{"compound": "Pd5ZnS", "space_group": "P4/mmm", "method": "r²SCAN", "plasma frequency [eV]": 2.9, "r.m.s. band velocity at the Fermi level [×10⁶ m/s]": 0.38, "logarithmic moment ω_ln of the Eliashberg function [meV]": 12, "ħω̄_2 [meV]": 17, "λ⟨ω²⟩ [meV²]": 94, "phonon energy at which the cumulative electron-phonon coupling λ(ω) reaches half its total [meV]": 12}
{"compound": "Zr2NiP2", "space_group": "P63/mmc", "method": "r²SCAN", "plasma frequency [eV]": 2.4, "r.m.s. band velocity at the Fermi level [×10⁶ m/s]": 0.48, "logarithmic moment ω_ln of the Eliashberg function [meV]": 21, "ħω̄_2 [meV]": 25, "λ⟨ω²⟩ [meV²]": 93, "phonon energy at which the cumulative electron-phonon coupling λ(ω) reaches half its total [meV]": 20}
{"compound": "La2Rh3Si5", "space_group": "Ibam", "method": "r²SCAN", "plasma frequency [eV]": 2.6, "r.m.s. band velocity at the Fermi level [×10⁶ m/s]": 0.31, "N(E_F) for both spins [per eV per atom]": 0.45, "electron–phonon mass-enhancement parameter λ": 0.65, "λ_tr": 0.70, "energy below which phonons contribute 50% of the transport coupling constant λ_tr [meV]": 15}
{"compound": "Ca2Ni7P4", "space_group": "Pmn21", "method": "GGA-PBEsol", "plasma frequency [eV]": 1.9, "r.m.s. band velocity at the Fermi level [×10⁶ m/s]": 0.18, "logarithmic moment ω_ln of the Eliashberg function [meV]": 21, "ħω̄_2 [meV]": 26, "λ⟨ω²⟩ [meV²]": 220, "phonon energy at which the cumulative electron-phonon coupling λ(ω) reaches half its total [meV]": 20}
{"compound": "Ti2Ge3Si", "space_group": "C2221", "method": "r²SCAN", "plasma frequency [eV]": 5.0, "r.m.s. band velocity at the Fermi level [×10⁶ m/s]": 0.66, "N(E_F) for both spins [per eV per atom]": 0.33, "electron–phonon mass-enhancement parameter λ": 0.30, "λ_tr": 0.31, "energy below which phonons contribute 50% of the transport coupling constant λ_tr [meV]": 24}
{"compound": "Nb4VS8", "space_group": "P63/mmc", "method": "GGA-PBEsol", "plasma frequency of the majority-spin carriers [eV]": 1.1, "Fermi-level DOS of majority-spin electrons [per eV per atom]": 0.23, "electron-phonon coupling strength in the majority-spin channel": 0.31, "λ_tr (majority spin)": 0.34, "minority-spin plasma energy [eV]": 1.4, "Fermi-level DOS of minority-spin electrons [per eV per atom]": 0.12}
{"compound": "BaAuZn2Ge", "space_group": "I4mm", "method": "r²SCAN", "plasma energy ħω_p along a [eV]": 4.7, "ω_p (E ∥ c) [eV]": 5.2}
{"compound": "V2O(PO4)", "space_group": "I41/amd", "method": "GGA-PBEsol", "plasma frequency of the majority-spin carriers [eV]": 1.3, "Fermi-level DOS of majority-spin electrons [per eV per atom]": 0.43, "electron-phonon coupling strength in the majority-spin channel": 1.30, "λ_tr (majority spin)": 1.32, "minority-spin plasma energy [eV]": 1.4, "Fermi-level DOS of minority-spin electrons [per eV per atom]": 0.06}